Relaxed structures from a DFT study of these cases, among others:
- a bilayer of MoSiGeN4 (N-Ge-N-Mo-N-Si-N from the bottom) on MoSi2N4 in AbBcBbA BcCaCcB stacking; sites lettered from the bottom, anions in capitals, strained to a common lattice
- a bilayer of MoSiGeN4 (N-Ge-N-Mo-N-Si-N from the bottom) on MoSi2N4 in AbBcBbA CaAbAaC stacking; sites lettered from the bottom, anions in capitals, strained to a common lattice
- a bilayer of MoSiGeN4 (N-Ge-N-Mo-N-Si-N from the bottom) on MoSi2N4 midway between AbBcBbA BcCaCcB and AbBcBbA CaAbAaC stacking; sites lettered from the bottom, anions in capitals, strained to a common lattice
- a bilayer of MoSiGeN4 (N-Ge-N-Mo-N-Si-N from the bottom) on MoSi2N4 in AbBcBbA AbBcBbA stacking; sites lettered from the bottom, anions in capitals, strained to a common lattice
- a bilayer of MoSiGeN4 (N-Ge-N-Mo-N-Si-N from the bottom) on MoSi2N4 sliding from AbBcBbA BcCaCcB to AbBcBbA CaAbAaC stacking; sites lettered from the bottom, anions in capitals, strained to a common lattice
- a bilayer of MoSiGeN4 (N-Ge-N-Mo-N-Si-N from the bottom) on MoSi2N4 with its upper layer shifted 1/6 of the cell's long diagonal from AbBcBbA AbBcBbA stacking; sites lettered from the bottom, anions in capitals, strained to a common lattice
- a bilayer of MoSiGeN4 (N-Ge-N-Mo-N-Si-N from the bottom) on MoSi2N4 with its upper layer shifted 5/12 of the cell's long diagonal from AbBcBbA AbBcBbA stacking; sites lettered from the bottom, anions in capitals, strained to a common lattice
- a bilayer of MoSiGeN4 (N-Ge-N-Mo-N-Si-N from the bottom) on MoSi2N4 with its upper layer shifted 7/12 of the cell's long diagonal from AbBcBbA AbBcBbA stacking; sites lettered from the bottom, anions in capitals, strained to a common lattice

They can include metastable forms, forms that only their symmetry keeps from distorting, and reference structures, such as a clean host or a free molecule. Many lattices were held, and may come from another functional.

A free-standing sheet (1 Ge, 2 Mo, 8 N and 3 Si atoms), relaxed in r2SCAN+rVV10:
14
Lattice="2.5248 -1.4577 0 2.5248 1.4577 0 0 0 32" pbc="T T F"
N 0 0 7.231
Si 1.683 0 7.716
N 1.683 0 9.452
Mo 3.366 0 10.692
N 1.683 0 11.932
Si 1.683 0 13.667
N 0 0 14.151
N 0 0 17.581
Ge 1.683 0 18.225
N 1.683 0 20.074
Mo 3.366 0 21.309
N 1.683 0 22.548
Si 1.683 0 24.284
N 0 0 24.769

A free-standing sheet (1 Ge, 2 Mo, 8 N and 3 Si atoms), relaxed in r2SCAN+rVV10 with the layers' lateral shift held:
14
Lattice="2.5248 -1.4577 0 2.5248 1.4577 0 0 0 32" pbc="T T F"
N 0.01 0 7.35
Si 1.693 0 7.835
N 1.688 0 9.571
Mo 3.369 0 10.811
N 1.683 0 12.051
Si 1.671 0 13.786
N 5.036 0 14.27
N 0.858 0 17.462
Ge 2.54 0 18.105
N 2.523 0 19.955
Mo 4.204 0 21.19
N 2.519 0 22.429
Si 2.515 0 24.165
N 0.831 0 24.651

A free-standing sheet (1 Ge, 2 Mo, 8 N and 3 Si atoms), relaxed in r2SCAN+rVV10:
14
Lattice="2.5248 -1.4577 0 2.5248 1.4577 0 0 0 32" pbc="T T F"
N 0 0 7.496
Si 1.683 0 7.981
N 1.683 0 9.717
Mo 3.366 0 10.957
N 1.683 0 12.196
Si 1.683 0 13.932
N 0 0 14.414
N 1.683 0 17.318
Ge 3.366 0 17.961
N 3.366 0 19.809
Mo 0 0 21.044
N 3.366 0 22.283
Si 3.366 0 24.019
N 1.683 0 24.504

A free-standing sheet (1 Ge, 2 Mo, 8 N and 3 Si atoms), relaxed in r2SCAN+rVV10 with the layers' lateral shift held:
14
Lattice="2.5248 -1.4577 0 2.5248 1.4577 0 0 0 32" pbc="T T F"
N 5.045 0 7.469
Si 1.679 0 7.954
N 1.681 0 9.69
Mo 3.365 0 10.93
N 1.683 0 12.169
Si 1.689 0 13.905
N 0.006 0 14.388
N 2.097 0 17.344
Ge 3.782 0 17.987
N 3.788 0 19.836
Mo 0.422 0 21.071
N 3.789 0 22.31
Si 3.791 0 24.046
N 2.108 0 24.532

A free-standing sheet (1 Ge, 2 Mo, 8 N and 3 Si atoms), relaxed in r2SCAN+rVV10 with the layers' lateral shift held:
14
Lattice="2.5248 -1.4577 0 2.5248 1.4577 0 0 0 32" pbc="T T F"
N 5.049 0 7.441
Si 1.682 0 7.926
N 1.683 0 9.662
Mo 3.366 0 10.902
N 1.683 0 12.142
Si 1.685 0 13.878
N 0.001 0 14.361
N 2.525 0 17.372
Ge 4.209 0 18.014
N 4.208 0 19.864
Mo 0.841 0 21.098
N 4.208 0 22.338
Si 4.208 0 24.074
N 2.525 0 24.559

A free-standing sheet (1 Ge, 2 Mo, 8 N and 3 Si atoms), relaxed in r2SCAN+rVV10 with the layers' lateral shift held:
14
Lattice="2.5248 -1.4577 0 2.5248 1.4577 0 0 0 32" pbc="T T F"
N 0.003 0 7.459
Si 1.686 0 7.944
N 1.684 0 9.68
Mo 3.367 0 10.92
N 1.683 0 12.16
Si 1.68 0 13.895
N 5.045 0 14.379
N 2.952 0 17.355
Ge 4.635 0 17.997
N 4.628 0 19.846
Mo 1.261 0 21.081
N 4.627 0 22.32
Si 4.625 0 24.056
N 2.942 0 24.541

A free-standing sheet (1 Ge, 2 Mo, 8 N and 3 Si atoms), relaxed in r2SCAN+rVV10:
14
Lattice="2.5248 -1.4577 0 2.5248 1.4577 0 0 0 32" pbc="T T F"
N 0 0 7.477
Si 1.683 0 7.963
N 1.683 0 9.699
Mo 3.366 0 10.939
N 1.683 0 12.178
Si 1.683 0 13.914
N 0 0 14.397
N 3.366 0 17.336
Ge 0 0 17.978
N 0 0 19.827
Mo 1.683 0 21.062
N 0 0 22.301
Si 0 0 24.037
N 3.366 0 24.523

A free-standing sheet (1 Ge, 2 Mo, 8 N and 3 Si atoms), relaxed in r2SCAN+rVV10 with the layers' lateral shift held:
14
Lattice="2.5248 -1.4577 0 2.5248 1.4577 0 0 0 32" pbc="T T F"
N 5.041 0 7.347
Si 1.674 0 7.832
N 1.679 0 9.568
Mo 3.364 0 10.808
N 1.683 0 12.048
Si 1.694 0 13.783
N 0.013 0 14.267
N 4.191 0 17.465
Ge 0.826 0 18.109
N 0.844 0 19.958
Mo 2.529 0 21.193
N 0.847 0 22.432
Si 0.852 0 24.168
N 4.218 0 24.654

A free-standing sheet (1 Ge, 2 Mo, 8 N and 3 Si atoms), relaxed in rev-vdW-DF2:
14
Lattice="2.5358 -1.464 0 2.5358 1.464 0 0 0 32" pbc="T T F"
N 0 0 7.189
Si 1.691 0 7.681
N 1.691 0 9.428
Mo 3.381 0 10.667
N 1.691 0 11.905
Si 1.691 0 13.652
N 0 0 14.143
N 0 0 17.577
Ge 1.691 0 18.237
N 1.691 0 20.1
Mo 3.381 0 21.334
N 1.691 0 22.573
Si 1.691 0 24.319
N 0 0 24.811

A free-standing sheet (1 Ge, 2 Mo, 8 N and 3 Si atoms), relaxed in rev-vdW-DF2 with the layers' lateral shift held:
14
Lattice="2.5358 -1.464 0 2.5358 1.464 0 0 0 32" pbc="T T F"
N 0.009 0 7.302
Si 1.699 0 7.794
N 1.695 0 9.54
Mo 3.383 0 10.779
N 1.691 0 12.018
Si 1.679 0 13.765
N 5.059 0 14.256
N 0.863 0 17.464
Ge 2.552 0 18.125
N 2.534 0 19.987
Mo 4.222 0 21.221
N 2.53 0 22.46
Si 2.525 0 24.206
N 0.834 0 24.698

A free-standing sheet (1 Ge, 2 Mo, 8 N and 3 Si atoms), relaxed in rev-vdW-DF2:
14
Lattice="2.5358 -1.464 0 2.5358 1.464 0 0 0 32" pbc="T T F"
N 0 0 7.446
Si 1.691 0 7.938
N 1.691 0 9.684
Mo 3.381 0 10.923
N 1.691 0 12.162
Si 1.691 0 13.908
N 0 0 14.398
N 1.691 0 17.322
Ge 3.381 0 17.981
N 3.381 0 19.844
Mo 0 0 21.078
N 3.381 0 22.316
Si 3.381 0 24.062
N 1.691 0 24.554

A free-standing sheet (1 Ge, 2 Mo, 8 N and 3 Si atoms), relaxed in rev-vdW-DF2 with the layers' lateral shift held:
14
Lattice="2.5358 -1.464 0 2.5358 1.464 0 0 0 32" pbc="T T F"
N 5.067 0 7.419
Si 1.686 0 7.911
N 1.689 0 9.657
Mo 3.38 0 10.896
N 1.69 0 12.135
Si 1.696 0 13.881
N 0.006 0 14.372
N 2.106 0 17.348
Ge 3.797 0 18.008
N 3.804 0 19.87
Mo 0.424 0 21.105
N 3.806 0 22.343
Si 3.808 0 24.089
N 2.118 0 24.581

A free-standing sheet (1 Ge, 2 Mo, 8 N and 3 Si atoms), relaxed in rev-vdW-DF2 with the layers' lateral shift held:
14
Lattice="2.5358 -1.464 0 2.5358 1.464 0 0 0 32" pbc="T T F"
N 5.071 0 7.391
Si 1.69 0 7.883
N 1.69 0 9.63
Mo 3.381 0 10.869
N 1.69 0 12.108
Si 1.692 0 13.854
N 0.001 0 14.345
N 2.536 0 17.376
Ge 4.227 0 18.035
N 4.226 0 19.898
Mo 0.845 0 21.132
N 4.226 0 22.37
Si 4.227 0 24.117
N 2.536 0 24.609

A free-standing sheet (1 Ge, 2 Mo, 8 N and 3 Si atoms), relaxed in rev-vdW-DF2 with the layers' lateral shift held:
14
Lattice="2.5358 -1.464 0 2.5358 1.464 0 0 0 32" pbc="T T F"
N 0.003 0 7.408
Si 1.693 0 7.9
N 1.692 0 9.647
Mo 3.382 0 10.886
N 1.69 0 12.124
Si 1.688 0 13.87
N 5.068 0 14.362
N 2.965 0 17.359
Ge 4.656 0 18.018
N 4.648 0 19.881
Mo 1.266 0 21.115
N 4.647 0 22.353
Si 4.645 0 24.1
N 2.954 0 24.592

A free-standing sheet (1 Ge, 2 Mo, 8 N and 3 Si atoms), relaxed in rev-vdW-DF2:
14
Lattice="2.5358 -1.464 0 2.5358 1.464 0 0 0 32" pbc="T T F"
N 0 0 7.426
Si 1.691 0 7.918
N 1.691 0 9.664
Mo 3.381 0 10.903
N 1.691 0 12.142
Si 1.691 0 13.889
N 0 0 14.38
N 3.381 0 17.341
Ge 0 0 18
N 0 0 19.863
Mo 1.691 0 21.097
N 0 0 22.335
Si 0 0 24.082
N 3.381 0 24.574

A free-standing sheet (1 Ge, 2 Mo, 8 N and 3 Si atoms), relaxed in rev-vdW-DF2 with the layers' lateral shift held:
14
Lattice="2.5358 -1.464 0 2.5358 1.464 0 0 0 32" pbc="T T F"
N 5.064 0 7.299
Si 1.683 0 7.791
N 1.687 0 9.537
Mo 3.379 0 10.776
N 1.691 0 12.015
Si 1.7 0 13.761
N 0.011 0 14.253
N 4.209 0 17.468
Ge 0.829 0 18.128
N 0.848 0 19.991
Mo 2.54 0 21.225
N 0.851 0 22.463
Si 0.856 0 24.209
N 4.237 0 24.701

A free-standing sheet (1 Ge, 2 Mo, 8 N and 3 Si atoms), relaxed in optB86b-vdW:
14
Lattice="2.5348 -1.4635 0 2.5348 1.4635 0 0 0 32" pbc="T T F"
N 0 0 7.193
Si 1.69 0 7.688
N 1.69 0 9.435
Mo 3.38 0 10.674
N 1.69 0 11.913
Si 1.69 0 13.66
N 0 0 14.154
N 0 0 17.569
Ge 1.69 0 18.231
N 1.69 0 20.093
Mo 3.38 0 21.327
N 1.69 0 22.566
Si 1.69 0 24.312
N 0 0 24.807

A free-standing sheet (1 Ge, 2 Mo, 8 N and 3 Si atoms), relaxed in optB86b-vdW with the layers' lateral shift held:
14
Lattice="2.5348 -1.4635 0 2.5348 1.4635 0 0 0 32" pbc="T T F"
N 0.009 0 7.306
Si 1.699 0 7.8
N 1.694 0 9.547
Mo 3.382 0 10.786
N 1.69 0 12.026
Si 1.678 0 13.772
N 5.056 0 14.266
N 0.863 0 17.457
Ge 2.552 0 18.118
N 2.533 0 19.98
Mo 4.22 0 21.214
N 2.529 0 22.453
Si 2.524 0 24.2
N 0.834 0 24.694

A free-standing sheet (1 Ge, 2 Mo, 8 N and 3 Si atoms), relaxed in optB86b-vdW:
14
Lattice="2.5348 -1.4635 0 2.5348 1.4635 0 0 0 32" pbc="T T F"
N 0 0 7.448
Si 1.69 0 7.942
N 1.69 0 9.689
Mo 3.38 0 10.928
N 1.69 0 12.167
Si 1.69 0 13.914
N 0 0 14.406
N 1.69 0 17.317
Ge 3.38 0 17.977
N 3.38 0 19.838
Mo 0 0 21.073
N 3.38 0 22.311
Si 3.38 0 24.058
N 1.69 0 24.552

A free-standing sheet (1 Ge, 2 Mo, 8 N and 3 Si atoms), relaxed in optB86b-vdW with the layers' lateral shift held:
14
Lattice="2.5348 -1.4635 0 2.5348 1.4635 0 0 0 32" pbc="T T F"
N 5.065 0 7.42
Si 1.686 0 7.915
N 1.688 0 9.662
Mo 3.379 0 10.901
N 1.69 0 12.14
Si 1.696 0 13.887
N 0.006 0 14.38
N 2.105 0 17.343
Ge 3.795 0 18.004
N 3.803 0 19.865
Mo 0.424 0 21.1
N 3.805 0 22.338
Si 3.807 0 24.085
N 2.117 0 24.58

A free-standing sheet (1 Ge, 2 Mo, 8 N and 3 Si atoms), relaxed in optB86b-vdW with the layers' lateral shift held:
14
Lattice="2.5348 -1.4635 0 2.5348 1.4635 0 0 0 32" pbc="T T F"
N 5.069 0 7.392
Si 1.689 0 7.887
N 1.689 0 9.634
Mo 3.379 0 10.873
N 1.69 0 12.112
Si 1.692 0 13.859
N 0.001 0 14.353
N 2.535 0 17.371
Ge 4.225 0 18.032
N 4.224 0 19.893
Mo 0.845 0 21.127
N 4.225 0 22.366
Si 4.225 0 24.113
N 2.535 0 24.607

A free-standing sheet (1 Ge, 2 Mo, 8 N and 3 Si atoms), relaxed in optB86b-vdW with the layers' lateral shift held:
14
Lattice="2.5348 -1.4635 0 2.5348 1.4635 0 0 0 32" pbc="T T F"
N 0.003 0 7.409
Si 1.693 0 7.904
N 1.691 0 9.651
Mo 3.38 0 10.89
N 1.69 0 12.129
Si 1.687 0 13.876
N 5.066 0 14.37
N 2.964 0 17.354
Ge 4.654 0 18.015
N 4.646 0 19.876
Mo 1.265 0 21.111
N 4.645 0 22.349
Si 4.643 0 24.096
N 2.953 0 24.591

A free-standing sheet (1 Ge, 2 Mo, 8 N and 3 Si atoms), relaxed in optB86b-vdW:
14
Lattice="2.5348 -1.4635 0 2.5348 1.4635 0 0 0 32" pbc="T T F"
N 0 0 7.427
Si 1.69 0 7.922
N 1.69 0 9.669
Mo 3.38 0 10.908
N 1.69 0 12.147
Si 1.69 0 13.894
N 0 0 14.388
N 3.38 0 17.336
Ge 0 0 17.997
N 0 0 19.858
Mo 1.69 0 21.093
N 0 0 22.331
Si 0 0 24.078
N 3.38 0 24.572

A free-standing sheet (1 Ge, 2 Mo, 8 N and 3 Si atoms), relaxed in optB86b-vdW with the layers' lateral shift held:
14
Lattice="2.5348 -1.4635 0 2.5348 1.4635 0 0 0 32" pbc="T T F"
N 5.061 0 7.302
Si 1.681 0 7.796
N 1.686 0 9.543
Mo 3.378 0 10.782
N 1.69 0 12.022
Si 1.7 0 13.768
N 0.012 0 14.263
N 4.207 0 17.461
Ge 0.828 0 18.122
N 0.847 0 19.984
Mo 2.539 0 21.218
N 0.851 0 22.457
Si 0.856 0 24.204
N 4.236 0 24.698

A free-standing sheet (1 Ge, 2 Mo, 8 N and 3 Si atoms), relaxed in LDA:
14
Lattice="2.5131 -1.451 0 2.5131 1.451 0 0 0 32" pbc="T T F"
N 0 0 7.199
Si 1.675 0 7.684
N 1.675 0 9.418
Mo 3.351 0 10.642
N 1.675 0 11.866
Si 1.675 0 13.6
N 0 0 14.085
N 0 0 17.652
Ge 1.675 0 18.295
N 1.675 0 20.139
Mo 3.351 0 21.359
N 1.675 0 22.582
Si 1.675 0 24.316
N 0 0 24.801

A free-standing sheet (1 Ge, 2 Mo, 8 N and 3 Si atoms), relaxed in LDA with the layers' lateral shift held:
14
Lattice="2.5131 -1.451 0 2.5131 1.451 0 0 0 32" pbc="T T F"
N 0.006 0 7.346
Si 1.682 0 7.831
N 1.678 0 9.565
Mo 3.353 0 10.789
N 1.676 0 12.013
Si 1.667 0 13.747
N 5.017 0 14.232
N 0.85 0 17.505
Ge 2.524 0 18.148
N 2.512 0 19.992
Mo 4.186 0 21.212
N 2.509 0 22.435
Si 2.506 0 24.169
N 0.83 0 24.654

A free-standing sheet (1 Ge, 2 Mo, 8 N and 3 Si atoms), relaxed in LDA:
14
Lattice="2.5131 -1.451 0 2.5131 1.451 0 0 0 32" pbc="T T F"
N 0 0 7.532
Si 1.675 0 8.017
N 1.675 0 9.751
Mo 3.351 0 10.975
N 1.675 0 12.199
Si 1.675 0 13.933
N 0 0 14.416
N 1.675 0 17.32
Ge 3.351 0 17.962
N 3.351 0 19.806
Mo 0 0 21.026
N 3.351 0 22.249
Si 3.351 0 23.983
N 1.675 0 24.468

A free-standing sheet (1 Ge, 2 Mo, 8 N and 3 Si atoms), relaxed in LDA with the layers' lateral shift held:
14
Lattice="2.5131 -1.451 0 2.5131 1.451 0 0 0 32" pbc="T T F"
N 5.022 0 7.501
Si 1.672 0 7.987
N 1.674 0 9.72
Mo 3.35 0 10.944
N 1.675 0 12.169
Si 1.681 0 13.902
N 0.006 0 14.386
N 2.088 0 17.351
Ge 3.764 0 17.993
N 3.77 0 19.837
Mo 0.42 0 21.057
N 3.772 0 22.28
Si 3.774 0 24.014
N 2.098 0 24.499

A free-standing sheet (1 Ge, 2 Mo, 8 N and 3 Si atoms), relaxed in LDA with the layers' lateral shift held:
14
Lattice="2.5131 -1.451 0 2.5131 1.451 0 0 0 32" pbc="T T F"
N 5.025 0 7.466
Si 1.675 0 7.951
N 1.675 0 9.685
Mo 3.35 0 10.909
N 1.675 0 12.133
Si 1.677 0 13.867
N 0.001 0 14.351
N 2.513 0 17.386
Ge 4.189 0 18.028
N 4.188 0 19.872
Mo 0.838 0 21.092
N 4.189 0 22.315
Si 4.189 0 24.049
N 2.513 0 24.534

A free-standing sheet (1 Ge, 2 Mo, 8 N and 3 Si atoms), relaxed in LDA with the layers' lateral shift held:
14
Lattice="2.5131 -1.451 0 2.5131 1.451 0 0 0 32" pbc="T T F"
N 0.002 0 7.48
Si 1.678 0 7.965
N 1.676 0 9.699
Mo 3.351 0 10.923
N 1.675 0 12.147
Si 1.673 0 13.881
N 5.023 0 14.365
N 2.937 0 17.372
Ge 4.613 0 18.014
N 4.606 0 19.858
Mo 1.255 0 21.078
N 4.605 0 22.301
Si 4.604 0 24.035
N 2.929 0 24.52

A free-standing sheet (1 Ge, 2 Mo, 8 N and 3 Si atoms), relaxed in LDA:
14
Lattice="2.5131 -1.451 0 2.5131 1.451 0 0 0 32" pbc="T T F"
N 0 0 7.507
Si 1.675 0 7.993
N 1.675 0 9.726
Mo 3.351 0 10.951
N 1.675 0 12.175
Si 1.675 0 13.908
N 0 0 14.393
N 3.351 0 17.345
Ge 0 0 17.986
N 0 0 19.83
Mo 1.675 0 21.05
N 0 0 22.273
Si 0 0 24.007
N 3.351 0 24.493

A free-standing sheet (1 Ge, 2 Mo, 8 N and 3 Si atoms), relaxed in LDA with the layers' lateral shift held:
14
Lattice="2.5131 -1.451 0 2.5131 1.451 0 0 0 32" pbc="T T F"
N 5.021 0 7.342
Si 1.67 0 7.827
N 1.673 0 9.561
Mo 3.349 0 10.785
N 1.676 0 12.009
Si 1.682 0 13.743
N 0.008 0 14.228
N 4.177 0 17.509
Ge 0.826 0 18.152
N 0.839 0 19.996
Mo 2.516 0 21.216
N 0.842 0 22.439
Si 0.845 0 24.173
N 4.196 0 24.658

A free-standing sheet (1 Ge, 2 Mo, 8 N and 3 Si atoms), relaxed in r2SCAN+rVV10 with the layers' lateral shift held:
14
Lattice="2.5248 -1.4577 0 2.5248 1.4577 0 0 0 32" pbc="T T F"
N 2.524 1.448 7.412
Si 1.683 -0.01 7.897
N 1.683 -0.004 9.633
Mo 3.366 -0.002 10.873
N 1.683 0 12.112
Si 1.684 0.012 13.848
N 2.526 -1.444 14.331
N 2.525 0.347 17.401
Ge 4.209 0.348 18.044
N 4.208 0.367 19.893
Mo 0.841 0.369 21.128
N 4.208 0.371 22.367
Si 4.208 0.375 24.103
N 2.525 0.375 24.588
